First-principles data

formula	space group	functional	result
LaNi₆Al₆	Immm, #71	r2SCAN	average Bader volume of La 19.5 Å^3; average Bader volume of Ni 16.7 Å^3; average Bader volume of Al 10.0 Å^3
YScCTe	P-6m2, #187	r2SCAN	average Bader volume of Y 14.8 Å^3; average Bader volume of Sc 11.0 Å^3; average Bader volume of C 21.3 Å^3; average Bader volume of Te 34.4 Å^3
K₂Na₂NpO₄	C2/m, #12	r2SCAN+U	average Bader volume of K 20.6 Å^3; average Bader volume of Na 9.4 Å^3; average Bader volume of Np 17.4 Å^3; average Bader volume of O 18.7 Å^3
CaFe₂Br₈	C2/m, #12	r2SCAN+U+rVV10	average Bader volume of Ca 13.8 Å^3; average Bader volume of Fe 12.3 Å^3; average Bader volume of Br 39.4 Å^3
PtAgSb₆	C2/m, #12	r2SCAN+rVV10	average Bader volume of Pt 23.9 Å^3; average Bader volume of Ag 20.9 Å^3; average Bader volume of Sb 29.0 Å^3
Sr₂PdIn₃	Cm, #8	r2SCAN	average Bader volume of Sr 20.9 Å^3; average Bader volume of Pd 29.6 Å^3; average Bader volume of In 31.6 Å^3
SrV₄O₉	P4/n, #85	r2SCAN+U	average Bader volume of Sr 16.1 Å^3; average Bader volume of V 8.1 Å^3; average Bader volume of O 15.2 Å^3
Ba₃SeF₃	R-3, #148	r2SCAN+rVV10	average Bader volume of Ba 29.6 Å^3; average Bader volume of Se 41.3 Å^3; average Bader volume of F 17.6 Å^3
Bi₆Ti₃TeO₁₈	P1, #1	r2SCAN	average Bader volume of Bi 17.8 Å^3; average Bader volume of Ti 7.2 Å^3; average Bader volume of Te 8.4 Å^3; average Bader volume of O 12.8 Å^3
Ni₂Rh	P2₁/m, #11	r2SCAN	average Bader volume of Ni 10.7 Å^3; average Bader volume of Rh 14.2 Å^3
HfZr₂Co₄As₄	Pm, #6	r2SCAN	average Bader volume of Hf 13.8 Å^3; average Bader volume of Zr 13.6 Å^3; average Bader volume of Co 13.0 Å^3; average Bader volume of As 20.5 Å^3
Cs8Au3Cl4	C2/m	r2SCAN+rVV10	average Bader volume of Cs 43.6 Å^3; average Bader volume of Au 50.7 Å^3; average Bader volume of Cl 40.9 Å^3
C₃₀H₂₄Cl₆N₄O₈Zn₂	P-1, #2	r2SCAN+rVV10	average Bader volume of N 12.1 Å^3; average Bader volume of H 6.2 Å^3; average Bader volume of Zn 10.2 Å^3; average Bader volume of C 9.0 Å^3; average Bader volume of O 15.5 Å^3; average Bader volume of Cl 29.8 Å^3
TmBi₂O₄Br	P4/mmm, #123	r2SCAN	average Bader volume of Tm 12.0 Å^3; average Bader volume of Bi 20.0 Å^3; average Bader volume of O 13.0 Å^3; average Bader volume of Br 32.5 Å^3
KCoOsP₂	I-4m2, #119	r2SCAN	average Bader volume of K 20.2 Å^3; average Bader volume of Co 12.0 Å^3; average Bader volume of Os 19.1 Å^3; average Bader volume of P 22.3 Å^3
LuHfF₇	P2₁, #4	r2SCAN	average Bader volume of Lu 11.2 Å^3; average Bader volume of Hf 9.8 Å^3; average Bader volume of F 15.2 Å^3
K₂HgTiS₄	I-4, #82	r2SCAN+rVV10	average Bader volume of K 22.2 Å^3; average Bader volume of Hg 25.3 Å^3; average Bader volume of Ti 10.4 Å^3; average Bader volume of S 34.2 Å^3
Rb₃Pt₂O₆	R-3, #148	r2SCAN	average Bader volume of Rb 26.4 Å^3; average Bader volume of Pt 13.5 Å^3; average Bader volume of O 15.2 Å^3
CaPt₂Zn₄	P4₂/mnm, #136	r2SCAN	average Bader volume of Ca 13.3 Å^3; average Bader volume of Pt 25.5 Å^3; average Bader volume of Zn 13.6 Å^3
TaVNi	Imma, #74	r2SCAN	average Bader volume of Ta 16.2 Å^3; average Bader volume of V 11.2 Å^3; average Bader volume of Ni 13.9 Å^3
Zr3Zn4Sn2	C2/m	r2SCAN	average Bader volume of Zr 16.4 Å^3; average Bader volume of Zn 16.8 Å^3; average Bader volume of Sn 26.3 Å^3
RbBa₂NpS₅	Immm, #71	r2SCAN+rVV10	average Bader volume of Rb 31.4 Å^3; average Bader volume of Ba 28.4 Å^3; average Bader volume of Np 17.6 Å^3; average Bader volume of S 35.1 Å^3
MgIn₆Cl₈	R-3, #148	r2SCAN+rVV10	average Bader volume of Mg 5.4 Å^3; average Bader volume of In 31.2 Å^3; average Bader volume of Cl 29.1 Å^3
CuCr₃(PO₄)₄	Pm, #6	r2SCAN+U	average Bader volume of Cu 9.1 Å^3; average Bader volume of Cr 7.7 Å^3; average Bader volume of P 2.8 Å^3; average Bader volume of O 13.6 Å^3